formula, case, theory, result
isolated neutral Ni–Mo atom pair, most stable electronic state found within the spin-unrestricted approach, scalar-relativistic r²SCAN, expectation value of S² (0.6 Å apart) 6.03; expectation value of S² (0.7 Å apart) 6.04; expectation value of S² (0.8 Å apart) 6.03; expectation value of S² (0.9 Å apart) 6.03; expectation value of S² (1 Å apart) 6.06; expectation value of S² (1.1 Å apart) 6.12
isolated neutral Be–Ni atom pair, most stable electronic state found within the spin-unrestricted approach, scalar-relativistic r²SCAN, expectation value of S² (0.35 Å apart) 2.00; expectation value of S² (0.4 Å apart) 2.00; expectation value of S² (0.45 Å apart) 2.00; expectation value of S² (0.5 Å apart) 2.00; expectation value of S² (0.6 Å apart) 2.00; expectation value of S² (0.7 Å apart) 0.00
isolated neutral Ni–Cs atom pair, most stable electronic state found within the spin-unrestricted approach, scalar-relativistic r²SCAN, expectation value of S² (0.7 Å apart) 0.75; expectation value of S² (0.8 Å apart) 0.76; expectation value of S² (0.9 Å apart) 0.76; expectation value of S² (1 Å apart) 0.76; expectation value of S² (1.1 Å apart) 0.75; expectation value of S² (1.2 Å apart) 0.75
isolated neutral F–Mo atom pair, most stable electronic state found within the spin-unrestricted approach, scalar-relativistic r²SCAN, expectation value of S² (0.5 Å apart) 0.75; expectation value of S² (0.6 Å apart) 0.75; expectation value of S² (0.7 Å apart) 0.75; expectation value of S² (0.8 Å apart) 0.75; expectation value of S² (0.9 Å apart) 0.75; expectation value of S² (1 Å apart) 0.75
isolated neutral K–Co atom pair, most stable electronic state found within the spin-unrestricted approach, scalar-relativistic r²SCAN, expectation value of S² (0.2 Å apart) 2.01; expectation value of S² (0.25 Å apart) 2.00; expectation value of S² (0.3 Å apart) 2.01; expectation value of S² (0.35 Å apart) 2.01; expectation value of S² (0.4 Å apart) 2.01; expectation value of S² (0.45 Å apart) 2.01
isolated neutral Nb–La atom pair, most stable electronic state found within the spin-unrestricted approach, scalar-relativistic r²SCAN, expectation value of S² (0.35 Å apart) 2.00; expectation value of S² (0.4 Å apart) 2.00; expectation value of S² (0.45 Å apart) 2.00; expectation value of S² (0.5 Å apart) 2.01; expectation value of S² (0.6 Å apart) 2.19; expectation value of S² (0.7 Å apart) 6.06
isolated neutral N–Cr atom pair, most stable electronic state found within the spin-unrestricted approach, scalar-relativistic r²SCAN, expectation value of S² (0.1 Å apart) 0.75; expectation value of S² (0.125 Å apart) 0.75; expectation value of S² (0.15 Å apart) 0.75; expectation value of S² (0.2 Å apart) 0.75; expectation value of S² (0.25 Å apart) 0.75; expectation value of S² (0.3 Å apart) 0.75
isolated neutral Ga–Cs atom pair, most stable electronic state found within the spin-unrestricted approach, scalar-relativistic r²SCAN, expectation value of S² (0.7 Å apart) 2.15; expectation value of S² (0.8 Å apart) 2.03; expectation value of S² (0.9 Å apart) 2.02; expectation value of S² (1 Å apart) 2.02; expectation value of S² (1.1 Å apart) 2.02; expectation value of S² (1.2 Å apart) 2.02
an isolated pair of neutral Pd and Lu atoms, "lowest electronic state found, spin-unrestricted", scalar-relativistic r²SCAN, expectation value of S² (0.35 Å apart) 0.75; expectation value of S² (0.4 Å apart) 0.75; expectation value of S² (0.45 Å apart) 3.76; expectation value of S² (0.5 Å apart) 3.75; expectation value of S² (0.6 Å apart) 3.75; expectation value of S² (0.7 Å apart) 3.75
an isolated pair of neutral Nb and Cd atoms, "lowest electronic state found, spin-unrestricted", scalar-relativistic r²SCAN, expectation value of S² (0.3 Å apart) 8.76; expectation value of S² (0.35 Å apart) 8.76; expectation value of S² (0.4 Å apart) 0.94; expectation value of S² (0.45 Å apart) 3.76; expectation value of S² (0.5 Å apart) 8.77; expectation value of S² (0.6 Å apart) 3.78
isolated neutral Li–Se atom pair, most stable electronic state found within the spin-unrestricted approach, scalar-relativistic r²SCAN, expectation value of S² (1.4 Å apart) 0.75; expectation value of S² (1.5 Å apart) 0.76; expectation value of S² (1.6 Å apart) 0.76; expectation value of S² (1.8 Å apart) 0.75; expectation value of S² (2 Å apart) 0.75
isolated neutral Sc–In atom pair, most stable electronic state found within the spin-unrestricted approach, scalar-relativistic r²SCAN, expectation value of S² (1.3 Å apart) 6.01; expectation value of S² (1.4 Å apart) 6.01; expectation value of S² (1.5 Å apart) 6.01; expectation value of S² (1.6 Å apart) 2.03; expectation value of S² (1.8 Å apart) 2.04; expectation value of S² (2 Å apart) 2.08
isolated neutral V–Ga atom pair, most stable electronic state found within the spin-unrestricted approach, scalar-relativistic r²SCAN, expectation value of S² (0.6 Å apart) 2.02; expectation value of S² (0.7 Å apart) 2.02; expectation value of S² (0.8 Å apart) 2.02; expectation value of S² (0.9 Å apart) 2.01; expectation value of S² (1 Å apart) 2.10; expectation value of S² (1.1 Å apart) 2.13
pair of neutral Al atoms in vacuum, most stable electronic state found within the spin-unrestricted approach, scalar-relativistic r²SCAN, expectation value of S² (1.4 Å apart) 2.02; expectation value of S² (1.5 Å apart) 2.02; expectation value of S² (1.6 Å apart) 2.02; expectation value of S² (1.8 Å apart) 2.02; expectation value of S² (2 Å apart) 2.02; expectation value of S² (2.2 Å apart) 2.02
isolated neutral Ar–Sr atom pair, most stable electronic state found within the spin-unrestricted approach, scalar-relativistic r²SCAN, expectation value of S² (1.2 Å apart) 2.03; expectation value of S² (1.3 Å apart) 0.00; expectation value of S² (1.4 Å apart) 0.00; expectation value of S² (1.5 Å apart) 0.00; expectation value of S² (1.6 Å apart) 0.00; expectation value of S² (1.8 Å apart) 0.00
isolated neutral Si–Au atom pair, most stable electronic state found within the spin-unrestricted approach, scalar-relativistic r²SCAN, expectation value of S² (1.2 Å apart) 0.76; expectation value of S² (1.3 Å apart) 0.76; expectation value of S² (1.4 Å apart) 0.76; expectation value of S² (1.5 Å apart) 0.76; expectation value of S² (1.6 Å apart) 0.76; expectation value of S² (1.8 Å apart) 0.76
isolated neutral P–Ar atom pair, most stable electronic state found within the spin-unrestricted approach, scalar-relativistic r²SCAN, expectation value of S² (0.15 Å apart) 3.75; expectation value of S² (0.2 Å apart) 0.75; expectation value of S² (0.25 Å apart) 0.75; expectation value of S² (0.3 Å apart) 0.75; expectation value of S² (0.35 Å apart) 0.75; expectation value of S² (0.4 Å apart) 0.75
isolated neutral Ne–P atom pair, most stable electronic state found within the spin-unrestricted approach, scalar-relativistic r²SCAN, expectation value of S² (1.4 Å apart) 0.76; expectation value of S² (1.5 Å apart) 0.76; expectation value of S² (1.6 Å apart) 0.76; expectation value of S² (1.8 Å apart) 3.75; expectation value of S² (2 Å apart) 3.75; expectation value of S² (2.2 Å apart) 3.75
isolated neutral Cl–Pt atom pair, most stable electronic state found within the spin-unrestricted approach, scalar-relativistic r²SCAN, expectation value of S² (1.3 Å apart) 0.76; expectation value of S² (1.4 Å apart) 0.76; expectation value of S² (1.5 Å apart) 0.76; expectation value of S² (1.6 Å apart) 0.76; expectation value of S² (1.8 Å apart) 0.76; expectation value of S² (2 Å apart) 0.77
isolated neutral F–Ar atom pair, most stable electronic state found within the spin-unrestricted approach, scalar-relativistic r²SCAN, expectation value of S² (2.4 Å apart) 0.75
isolated neutral Sb–Xe atom pair, most stable electronic state found within the spin-unrestricted approach, scalar-relativistic r²SCAN, expectation value of S² (0.8 Å apart) 3.77; expectation value of S² (0.9 Å apart) 3.76; expectation value of S² (1 Å apart) 0.76; expectation value of S² (1.1 Å apart) 0.76; expectation value of S² (1.2 Å apart) 0.76; expectation value of S² (1.3 Å apart) 0.76
isolated neutral Mg–Lu atom pair, most stable electronic state found within the spin-unrestricted approach, scalar-relativistic r²SCAN, expectation value of S² (0.6 Å apart) 0.75; expectation value of S² (0.7 Å apart) 0.76; expectation value of S² (0.8 Å apart) 0.76; expectation value of S² (0.9 Å apart) 3.81; expectation value of S² (1 Å apart) 3.84; expectation value of S² (1.1 Å apart) 3.78
isolated neutral S–Ru atom pair, most stable electronic state found within the spin-unrestricted approach, scalar-relativistic r²SCAN, expectation value of S² (1.2 Å apart) 2.01; expectation value of S² (1.3 Å apart) 0.00; expectation value of S² (1.4 Å apart) 0.00; expectation value of S² (1.5 Å apart) 0.00; expectation value of S² (1.6 Å apart) 6.01; expectation value of S² (1.8 Å apart) 6.01
isolated neutral Zn–Cd atom pair, most stable electronic state found within the spin-unrestricted approach, scalar-relativistic r²SCAN, expectation value of S² (0.8 Å apart) 2.01; expectation value of S² (0.9 Å apart) 2.02; expectation value of S² (1 Å apart) 2.01; expectation value of S² (1.1 Å apart) 2.07; expectation value of S² (1.2 Å apart) 2.01; expectation value of S² (1.3 Å apart) 2.01
isolated neutral Zn–Pd atom pair, most stable electronic state found within the spin-unrestricted approach, scalar-relativistic r²SCAN, expectation value of S² (0.7 Å apart) 0.00; expectation value of S² (0.8 Å apart) 0.00; expectation value of S² (0.9 Å apart) 0.00; expectation value of S² (1 Å apart) 0.00; expectation value of S² (1.1 Å apart) 0.00; expectation value of S² (1.2 Å apart) 0.00
isolated neutral Li–Ga atom pair, most stable electronic state found within the spin-unrestricted approach, scalar-relativistic r²SCAN, expectation value of S² (2.2 Å apart) 2.01
isolated neutral Ne–Ge atom pair, most stable electronic state found within the spin-unrestricted approach, scalar-relativistic r²SCAN, expectation value of S² (0.15 Å apart) 0.00; expectation value of S² (0.2 Å apart) 0.00; expectation value of S² (0.25 Å apart) 2.01; expectation value of S² (0.3 Å apart) 2.01; expectation value of S² (0.35 Å apart) 2.00; expectation value of S² (0.4 Å apart) 2.00
isolated neutral Sc–La atom pair, most stable electronic state found within the spin-unrestricted approach, scalar-relativistic r²SCAN, expectation value of S² (0.3 Å apart) 0.39; expectation value of S² (0.35 Å apart) 2.01; expectation value of S² (0.4 Å apart) 2.01; expectation value of S² (0.45 Å apart) 6.01; expectation value of S² (0.5 Å apart) 2.07; expectation value of S² (0.6 Å apart) 2.00
isolated neutral Li–Be atom pair, most stable electronic state found within the spin-unrestricted approach, scalar-relativistic r²SCAN, expectation value of S² (0.25 Å apart) 3.75; expectation value of S² (0.3 Å apart) 3.75; expectation value of S² (0.35 Å apart) 3.75; expectation value of S² (0.4 Å apart) 3.75; expectation value of S² (0.45 Å apart) 3.75; expectation value of S² (0.5 Å apart) 3.75
an isolated pair of neutral Sc and Ir atoms, "lowest electronic state found, spin-unrestricted", scalar-relativistic r²SCAN, expectation value of S² (0.3 Å apart) 6.01; expectation value of S² (0.35 Å apart) 2.01; expectation value of S² (0.4 Å apart) 2.01; expectation value of S² (0.45 Å apart) 2.02; expectation value of S² (0.5 Å apart) 2.01; expectation value of S² (0.6 Å apart) 2.00
isolated neutral He–Ca atom pair, most stable electronic state found within the spin-unrestricted approach, scalar-relativistic r²SCAN, expectation value of S² (2 Å apart) 0.00; expectation value of S² (2.2 Å apart) 0.00; expectation value of S² (2.4 Å apart) 0.00; expectation value of S² (2.6 Å apart) 0.00; expectation value of S² (2.8 Å apart) 0.00; expectation value of S² (3 Å apart) 0.00
an isolated pair of neutral Cr and Te atoms, "lowest electronic state found, spin-unrestricted", scalar-relativistic r²SCAN, expectation value of S² (0.3 Å apart) 1.00; expectation value of S² (0.35 Å apart) 1.00; expectation value of S² (0.4 Å apart) 2.01; expectation value of S² (0.45 Å apart) 6.01; expectation value of S² (0.5 Å apart) 2.01; expectation value of S² (0.6 Å apart) 2.01